First-principles data

Task: estimate the DD-RSH-CAM result for Na in an interstitial position in monoclinic As$_2$Se$_3$ (P2$_1$/c, monoclinic).
Answer: d$_{NN}$(Na–Se) at q = +1 2.80 Å

Q: What does DFT-r2SCAN give for Ga on Sn's site next to a vacancy of O in rutile SnO2 (P42/mnm) (charge +1) (remark: such values missed their lab check)?
A: The mean initial-state O 1s binding energy shift of 4 atoms at 2.1 Å from the defect centre, relative to the pristine crystal is 0.12 eV, the initial-state O 1s core-level shift ΔE$_B$ with respect to the perfect crystal for the atom at 3.0 Å from the defect centre is 0.10 eV, the initial-state O 1s core-level shift ΔE$_B$ with respect to the perfect crystal for the atom at 3.4 Å from the defect centre is 0.47 eV, the mean initial-state O 1s binding energy shift of 2 atoms at 3.5 Å from the defect centre, relative to the pristine crystal is 0.63 eV, the mean initial-state O 1s binding energy shift of 2 atoms at 3.6 Å from the defect centre, relative to the pristine crystal is 0.61 eV and the initial-state O 1s core-level shift ΔE$_B$ with respect to the perfect crystal for the atom at 3.7 Å from the defect centre is 1.16 eV.

Q: What does ωB97M-V/C-PCM//B3LYP-D4 give for the aqueous cleavage of the Zn-O bond of Zn(OH)(H2O)2-OIn(OH)2(H2O) (a cluster model of an oxide of In, Ga, Zn or Sn, such as IGZO or ITO) by oxalic acid (pathway with the entering group first bound to the metal, at 1 M etchant with 3 more explicit waters) (remark: this method missed its lab check; includes the metal's uptake of water; the metal may hold too few waters; forms with a further bridge, which can be much lower, were left out)?
A: The free energy of the pre-reaction complex with respect to the isolated reactants at 25 °C is -38.6 kJ mol⁻¹, the activation free energy from the separated reactants to the first transition state (Zn–O bond formation) at 25 °C is -38.4 kJ mol⁻¹, the ΔG(INT1) at 25 °C relative to separated reactants (scissile bond intact, incoming non-water ligand coordinated to the metal) is -65.1 kJ mol⁻¹, the free energy of intermediate 2, with the bond unbroken and a new non-aqua ligand on the metal centre, relative to the isolated reactants at 25 °C is -103.3 kJ mol⁻¹ and the Gibbs free energy change from the separated reactants to the product complex at 25 °C is -55.3 kJ mol⁻¹.

Q: What does LAK on r²SCAN geometries give for a Zn atom (bonded to 4 O; 3.81 Å from the defect) at interstitial H (charge +1; as a hydroxyl; nearest metals Ga at 2.5 Å, In at 2.7 Å, Zn at 3.0 Å, In at 3.2 Å and Ga at 3.6 Å) in a-InGaZnO$_4$ model prepared by cooling at 270 K/ps (remark: such values missed their lab check; a learned potential made the glass)?
A: The C_Q (e²qQ/h) of ⁶⁷Zn is -23.5 MHz.